| Formula | Space group | Case | Method | Result |
|---|---|---|---|---|
| SrAg₉Sn₂ intermetallic | R3̄m | 119Sn Mössbauer spectrum | r²SCAN | isomer shift (IS) at the Sn site relative to CaSnO₃ or SnO₂ 2.63 mm/s; Sn Mössbauer ΔEQ 0.54 mm/s; electric field gradient (EFG) Vzz at tin nuclei -6.55 ×10²¹ V/m²; quadrupole asymmetry parameter for tin 0.00 |
| SrPd2Sn2 | I4/mmm | 119Sn Mössbauer spectrum | r²SCAN | isomer shift (IS) at the Sn site relative to CaSnO₃ or SnO₂ 1.88 mm/s; Sn Mössbauer ΔEQ -0.82 mm/s; electric field gradient (EFG) Vzz at tin nuclei 9.92 ×10²¹ V/m²; quadrupole asymmetry parameter for tin 0.00 |
| La₃Cu₂Sn₂ intermetallic | Immm | 119Sn Mössbauer spectrum | r²SCAN | isomer shift (IS) at the Sn site relative to CaSnO₃ or SnO₂ 1.80 mm/s; Sn Mössbauer ΔEQ 0.42 mm/s; electric field gradient (EFG) Vzz at tin nuclei -4.85 ×10²¹ V/m²; quadrupole asymmetry parameter for tin 0.47 |
| chromium tin fluoride (CrSnF₄) | C2/c | 119Sn Mössbauer spectrum | r²SCAN | isomer shift (IS) at the Sn site relative to CaSnO₃ or SnO₂ 3.53 mm/s; Sn Mössbauer ΔEQ 1.94 mm/s; electric field gradient (EFG) Vzz at tin nuclei -23.0 ×10²¹ V/m²; quadrupole asymmetry parameter for tin 0.29 |
| SnSiP₃ | Pnma | 119Sn Mössbauer spectrum | r²SCAN | isomer shift (IS) at the Sn site relative to CaSnO₃ or SnO₂ 2.73 mm/s; Sn Mössbauer ΔEQ -0.49 mm/s; electric field gradient (EFG) Vzz at tin nuclei 5.65 ×10²¹ V/m²; quadrupole asymmetry parameter for tin 0.57 |
| yttrium tin telluride (Y₂SnTe) | P4/mmm | 119Sn Mössbauer spectrum | r²SCAN+rVV10 | isomer shift (IS) at the Sn site relative to CaSnO₃ or SnO₂ 1.90 mm/s; Sn Mössbauer ΔEQ 0.13 mm/s; electric field gradient (EFG) Vzz at tin nuclei -1.57 ×10²¹ V/m²; quadrupole asymmetry parameter for tin 0.00 |
| Ba₂AgSn₆ intermetallic | P3̄m1 | 119Sn Mössbauer spectrum | r²SCAN | isomer shift (IS) at the Sn site relative to CaSnO₃ or SnO₂ 2.41 mm/s; Sn Mössbauer ΔEQ -1.06 mm/s; electric field gradient (EFG) Vzz at tin nuclei 11.7 ×10²¹ V/m²; quadrupole asymmetry parameter for tin 0.77 |
| zirconium titanium tin oxide (ZrTiSnO₆) | P4₂nm | 119Sn Mössbauer spectrum | r²SCAN | isomer shift (IS) at the Sn site relative to CaSnO₃ or SnO₂ 0.06 mm/s; Sn Mössbauer ΔEQ 0.40 mm/s; electric field gradient (EFG) Vzz at tin nuclei -4.83 ×10²¹ V/m²; quadrupole asymmetry parameter for tin 0.06 |
| Mg₃PdAl₃Sn₂ intermetallic | P6̄2m | 119Sn Mössbauer spectrum | r²SCAN | isomer shift (IS) at the Sn site relative to CaSnO₃ or SnO₂ 1.90 mm/s; Sn Mössbauer ΔEQ -0.03 mm/s; electric field gradient (EFG) Vzz at tin nuclei 0.33 ×10²¹ V/m²; quadrupole asymmetry parameter for tin 0.00 |
| C₁₆H₁₂O₄Sn | P4̄2₁c | 119Sn Mössbauer spectrum | r²SCAN+rVV10 | isomer shift (IS) at the Sn site relative to CaSnO₃ or SnO₂ 1.03 mm/s; Sn Mössbauer ΔEQ -0.13 mm/s; electric field gradient (EFG) Vzz at tin nuclei 1.52 ×10²¹ V/m²; quadrupole asymmetry parameter for tin 0.00 |
| Sn₂(OH)₂Cl₆·5H₂O | C2/c | 119Sn Mössbauer spectrum | r²SCAN+rVV10 | isomer shift (IS) at the Sn site relative to CaSnO₃ or SnO₂ 0.35 mm/s; Sn Mössbauer ΔEQ -0.55 mm/s; electric field gradient (EFG) Vzz at tin nuclei 6.62 ×10²¹ V/m²; quadrupole asymmetry parameter for tin 0.26 |
| hafnium tin fluoride (HfSnF₆) | P2/c | 119Sn Mössbauer spectrum | r²SCAN+rVV10 | isomer shift (IS) at the Sn site relative to CaSnO₃ or SnO₂ 4.19 mm/s; Sn Mössbauer ΔEQ 0.97 mm/s; electric field gradient (EFG) Vzz at tin nuclei -11.5 ×10²¹ V/m²; quadrupole asymmetry parameter for tin 0.26 |
| RbSnIO₆ | P6₃22 | 119Sn Mössbauer spectrum | r²SCAN | isomer shift (IS) at the Sn site relative to CaSnO₃ or SnO₂ 0.17 mm/s; Sn Mössbauer ΔEQ -0.56 mm/s; electric field gradient (EFG) Vzz at tin nuclei 6.74 ×10²¹ V/m²; quadrupole asymmetry parameter for tin 0.00 |
| Mg₂Au₈Sn intermetallic | Immm | 119Sn Mössbauer spectrum | r²SCAN | isomer shift (IS) at the Sn site relative to CaSnO₃ or SnO₂ 1.77 mm/s; Sn Mössbauer ΔEQ -1.23 mm/s; electric field gradient (EFG) Vzz at tin nuclei 14.6 ×10²¹ V/m²; quadrupole asymmetry parameter for tin 0.32 |
| rubidium magnesium tin sulfide (Rb₂MgSnS₄) | I4̄ | 119Sn Mössbauer spectrum | r²SCAN+rVV10 | isomer shift (IS) at the Sn site relative to CaSnO₃ or SnO₂ 1.26 mm/s; Sn Mössbauer ΔEQ -0.49 mm/s; electric field gradient (EFG) Vzz at tin nuclei 5.87 ×10²¹ V/m²; quadrupole asymmetry parameter for tin 0.00 |
| cesium tin tungsten oxide (Cs₂SnW₃O₁₂) | C2 | 119Sn Mössbauer spectrum | r²SCAN | isomer shift (IS) at the Sn site relative to CaSnO₃ or SnO₂ -0.03 mm/s; Sn Mössbauer ΔEQ 0.17 mm/s; electric field gradient (EFG) Vzz at tin nuclei -2.00 ×10²¹ V/m²; quadrupole asymmetry parameter for tin 0.19 |
| D03 Ni₃Sn | - | 119Sn Mössbauer spectrum | r²SCAN | isomer shift (IS) at the Sn site relative to CaSnO₃ or SnO₂ 1.28 mm/s; Sn Mössbauer ΔEQ 0.00 mm/s |
| Ho2Ni2Sn | P4/mbm | 119Sn Mössbauer spectrum | r²SCAN | isomer shift (IS) at the Sn site relative to CaSnO₃ or SnO₂ 1.73 mm/s; Sn Mössbauer ΔEQ -0.85 mm/s; electric field gradient (EFG) Vzz at tin nuclei 10.2 ×10²¹ V/m²; quadrupole asymmetry parameter for tin 0.00 |
| strontium tin arsenide (Sr₂SnAs₂) | P4/mbm | 119Sn Mössbauer spectrum | r²SCAN+rVV10 | isomer shift (IS) at the Sn site relative to CaSnO₃ or SnO₂ 2.69 mm/s; Sn Mössbauer ΔEQ 2.19 mm/s; electric field gradient (EFG) Vzz at tin nuclei -26.4 ×10²¹ V/m²; quadrupole asymmetry parameter for tin 0.00 |
| rhodium tin arsenide (Rh₂SnAs) | P2₁/m | 119Sn Mössbauer spectrum | r²SCAN | isomer shift (IS) at the Sn site relative to CaSnO₃ or SnO₂ 1.74 mm/s; Sn Mössbauer ΔEQ 0.65 mm/s; electric field gradient (EFG) Vzz at tin nuclei -7.45 ×10²¹ V/m²; quadrupole asymmetry parameter for tin 0.54 |
| SnB4S7 | Pmn21 | 119Sn Mössbauer spectrum | r²SCAN | isomer shift (IS) at the Sn site relative to CaSnO₃ or SnO₂ 3.69 mm/s; Sn Mössbauer ΔEQ 0.81 mm/s; electric field gradient (EFG) Vzz at tin nuclei -9.63 ×10²¹ V/m²; quadrupole asymmetry parameter for tin 0.28 |
| YPtSn intermetallic | P6̄2m | 119Sn Mössbauer spectrum | r²SCAN | isomer shift (IS) at the Sn site relative to CaSnO₃ or SnO₂ 1.63 mm/s; Sn Mössbauer ΔEQ -0.66 mm/s; electric field gradient (EFG) Vzz at tin nuclei 7.54 ×10²¹ V/m²; quadrupole asymmetry parameter for tin 0.57 |
| BiSnSbO₆ | P312 | 119Sn Mössbauer spectrum | r²SCAN | isomer shift (IS) at the Sn site relative to CaSnO₃ or SnO₂ 0.16 mm/s; Sn Mössbauer ΔEQ -0.49 mm/s; electric field gradient (EFG) Vzz at tin nuclei 5.95 ×10²¹ V/m²; quadrupole asymmetry parameter for tin 0.00 |
| CaAu₂GaSn intermetallic | P4/nmm | 119Sn Mössbauer spectrum | r²SCAN | isomer shift (IS) at the Sn site relative to CaSnO₃ or SnO₂ 2.18 mm/s; Sn Mössbauer ΔEQ 0.80 mm/s; electric field gradient (EFG) Vzz at tin nuclei -9.69 ×10²¹ V/m²; quadrupole asymmetry parameter for tin 0.00 |
| VSn4 | Im-3m | 119Sn Mössbauer spectrum | r²SCAN | isomer shift (IS) at the Sn site relative to CaSnO₃ or SnO₂ 2.21 mm/s; Sn Mössbauer ΔEQ 1.86 mm/s; electric field gradient (EFG) Vzz at tin nuclei -22.4 ×10²¹ V/m²; quadrupole asymmetry parameter for tin 0.00 |
| Ti₃Co₂Sn₃ intermetallic | P6̄2m | 119Sn Mössbauer spectrum | r²SCAN | isomer shift (IS) at the Sn site relative to CaSnO₃ or SnO₂ 1.70 mm/s; Sn Mössbauer ΔEQ 1.04 mm/s; electric field gradient (EFG) Vzz at tin nuclei -11.9 ×10²¹ V/m²; quadrupole asymmetry parameter for tin 0.56 |
| Au2SnSb | Pmmm | 119Sn Mössbauer spectrum | r²SCAN | isomer shift (IS) at the Sn site relative to CaSnO₃ or SnO₂ 2.46 mm/s; Sn Mössbauer ΔEQ -0.13 mm/s; electric field gradient (EFG) Vzz at tin nuclei 1.52 ×10²¹ V/m²; quadrupole asymmetry parameter for tin 0.37 |
| SmRhSn intermetallic | P6̄2m | 119Sn Mössbauer spectrum | r²SCAN | isomer shift (IS) at the Sn site relative to CaSnO₃ or SnO₂ 1.74 mm/s; Sn Mössbauer ΔEQ 0.47 mm/s; electric field gradient (EFG) Vzz at tin nuclei -5.44 ×10²¹ V/m²; quadrupole asymmetry parameter for tin 0.47 |
| In4Ga3Sn | Pc | 119Sn Mössbauer spectrum | r²SCAN | isomer shift (IS) at the Sn site relative to CaSnO₃ or SnO₂ 2.56 mm/s; Sn Mössbauer ΔEQ 0.23 mm/s; electric field gradient (EFG) Vzz at tin nuclei -2.45 ×10²¹ V/m²; quadrupole asymmetry parameter for tin 0.90 |
| Sc₆NiSn₂ intermetallic | P6̄2m | 119Sn Mössbauer spectrum | r²SCAN | isomer shift (IS) at the Sn site relative to CaSnO₃ or SnO₂ 1.81 mm/s; Sn Mössbauer ΔEQ -1.35 mm/s; electric field gradient (EFG) Vzz at tin nuclei 16.3 ×10²¹ V/m²; quadrupole asymmetry parameter for tin 0.00 |
| Mn₃Sn(PO₄)₆ | P1 | 119Sn Mössbauer spectrum | r²SCAN | isomer shift (IS) at the Sn site relative to CaSnO₃ or SnO₂ -0.37 mm/s; Sn Mössbauer ΔEQ -0.13 mm/s; electric field gradient (EFG) Vzz at tin nuclei 1.33 ×10²¹ V/m²; quadrupole asymmetry parameter for tin 0.95 |
| Mg₂Co₂Sn intermetallic | P4/mbm | 119Sn Mössbauer spectrum | r²SCAN | isomer shift (IS) at the Sn site relative to CaSnO₃ or SnO₂ 1.76 mm/s; Sn Mössbauer ΔEQ -1.63 mm/s; electric field gradient (EFG) Vzz at tin nuclei 19.6 ×10²¹ V/m²; quadrupole asymmetry parameter for tin 0.00 |